47.1La2O3·35.3TiO2·8.8HfO2·8.8ZrO2 glass by r²SCAN+rVV10 (remark: a learned potential made the glass) => dens. 5.937 g/cc, Young's modulus of elasticity 92.2 GPa, avg. CN of cations 6.42, average distance between bonded atoms 2.339 Å, formation energy relative to the pure elements -3.67 eV per atom
Sn14Ge50Se36 glass by r²SCAN+rVV10 (remark: a learned potential made the glass) => dens. 5.241 g/cc, Young's modulus of elasticity 42.6 GPa, average CN 3.32, average distance between bonded atoms 2.559 Å, formation energy relative to the pure elements -0.0934 eV per atom